Simulation summary

amorphous indium zinc oxide with an atomic In:Zn ratio of 2:1, O atom (bonded to 4 In; 3.42 Å from the defect) at interstitial H (charge -1; as a hydroxyl; nearest metals In at 2.4 Å, In at 2.7 Å, In at 2.7 Å, In at 2.8 Å and Zn at 2.8 Å) by LAK on r2SCAN geometries (remark: such values missed their lab check; a learned potential made the glass; the structure isn't a minimum in HSE06; it may ionize in a larger cell; metals trap two of the electrons, and in HSE06 such forms are almost never as stable as charge +1) -> ¹⁷O quadrupole coupling C_Q (eQV_zz/h) 2.93 MHz
amorphous indium gallium oxide with an atomic In:Ga ratio of 1:5, O atom (neighbours Ga at 1.84 Å (which has 4 O), Ga at 1.92 Å (5 O), Ga at 2.01 Å (6 O); 2.8 Å from the defect) at an O vacancy holding one H (charge -1; as H on metal; the missing O was bonded to 3 Ga; nearest metals Ga at 1.9 Å, Ga at 2.1 Å, Ga at 2.2 Å, Ga at 3.2 Å and Ga at 3.3 Å) by DFT-r2SCAN (remark: such values missed their lab check; a learned potential made the glass; metals trap two of the electrons, and in HSE06 such forms are almost never as stable as charge +1) -> ¹⁷O quadrupole coupling C_Q (eQV_zz/h) 4.62 MHz, quadrupolar asymmetry parameter ηQ 0.51
amorphous In-Ga-Zn oxide (In:Ga:Zn = 3:2:1), O atom (bonded to 1 In and 2 Zn at 1.93 to 2.06 Å), defect-free, quenched sample 4 by HSE06 on r2SCAN geometries (remark: such values missed their lab check; a learned potential made the glass) -> ¹⁷O quadrupole coupling C_Q (eQV_zz/h) 3.82 MHz
amorphous InGaZnO_x (In/Ga/Zn molar ratio 2/3/1), O atom (bonded to 1 In and 2 Ga; 3.02 Å from the defect) at an O vacancy holding two H (charge +2; as one H on metal and a hydroxyl; the missing O was bonded to 2 In and 2 Ga; nearest metals Ga at 1.9 Å, Ga at 2.4 Å, In at 2.5 Å, In at 3.0 Å and In at 3.4 Å) by DFT-r2SCAN (remark: such values missed their lab check; a learned potential made the glass) -> ¹⁷O quadrupole coupling C_Q (eQV_zz/h) 4.05 MHz, quadrupolar asymmetry parameter ηQ 0.34